DFT results

r²SCAN run on Sr₃SbBO₃(112̄4) (P6₃/mmc) finished: surface energy = 0.87 J m⁻²
r2SCAN+rVV10 run on Ge4SiSe6 (Cc), (11-2) surface finished: surface energy = 0.30 J m⁻²
r2SCAN+rVV10 run on In₃AgSb₂Te₂(110) (Cmm2) finished: surface energy = 0.53 J m⁻²
r²SCAN run on ZnNi₁₂Cr₃(101) (P4/mmm) finished: surface energy = 2.14 J m⁻²
r²SCAN run on Ag₃RbTe₂(311) (C2/m) finished: surface energy = 0.30 J m⁻²
r²SCAN run on VTmO₃(201) (Pnma) (remark: may be polar) finished: surface energy = 1.70 J m⁻²
r²SCAN run on Zn₄Pt₂La(701) (P4₂/mnm) finished: surface energy = 1.26 J m⁻²
r²SCAN run on LaPt2Al2 (I4/mmm), (104) surface finished: surface energy = 1.36 J m⁻²
r²SCAN run on CuDyOSe(001) (P4/nmm) finished: surface energy = 0.74 J m⁻²
r²SCAN run on Er₂(SeO₃)₃ (erbium selenite) (P1̄), (010) surface finished: surface energy = 0.41 J m⁻²
r²SCAN run on SnTi₃O₈(111̄) (P2) finished: surface energy = 1.18 J m⁻²
r²SCAN run on Sr2MgWO6 (C2/m), (010) surface finished: surface energy = 1.24 J m⁻²